Simulation summary

When the reaction Rh(MeCp)(chd)* + O* → Rh(chd)* + cyclo[C(CH3)(O)CHCHCHCH]* on Rh(211) precovered with 7.9 O per nm² (1.78 nm² cell, chd: 1,3-cyclohexadiene) is calculated with harmonic transition-state theory on r²SCAN+rVV10//rev-vdW-DF2 (remark: the same calculation in rev-vdW-DF2 missed its lab check on clean surfaces' barriers; the layer rearranges into a higher form than its reference, and a lower one may exist; an adsorbate's ring lies on the surface, and has nearly left its metal; the barrier may be too high, as the path starts above the reactants' lowest state; the barrier may be too low, as DFT didn't follow the whole path; DFT didn't follow the whole path; the slab's lower magnetic state isn't used; may be too fast, as any rise to the separated fragments isn't counted), the lg(k_f/s⁻¹) at 200 °C, site-normalised, unit coverages is -9.7, the lg(k_f/s⁻¹) at 300 °C, site-normalised, unit coverages is -5.8 and the lg(k_f/s⁻¹) at 400 °C, site-normalised, unit coverages is -3.1.

We ran harmonic transition-state theory on rev-vdW-DF2 on CH3CH2I(ads) → CH2CH2I(ads) + H(ads) on acetylacetonate-covered Ru(0001) (2.5 ligands/nm²) (1.59 nm² cell, acac: acetylacetonate) (remark: this method missed its lab check on clean surfaces' barriers; the barrier may be too high, as the path starts above the reactants' lowest state) and found that its log10 of the forward rate constant in s⁻¹ at 200 °C is -10.2, its log10 of the forward rate constant in s⁻¹ at 300 °C is -6.4, its log10 of the forward rate constant in s⁻¹ at 400 °C is -3.6 and its log10 of the unblocked reaction probability per gas-surface encounter at 300 °C (no blocking by the layer) is -9.1.